DFT results

a free-standing (100) film of 7 cation layers cut from tetragonal (P42/nmc) HfO2, indexed on a 3.6 × 3.6 × 5.2 Å cell, bare by r2SCAN+rVV10 (remark: not checked against measurements) -> cation interlayer distance d_1,2, counted from the surface and averaged over the two sides of the slab 1.255 angstrom, cation interlayer distance d_2,3, counted from the surface and averaged over the two sides of the slab 2.218 angstrom, cation interlayer distance d_3,4, counted from the surface and averaged over the two sides of the slab 1.675 angstrom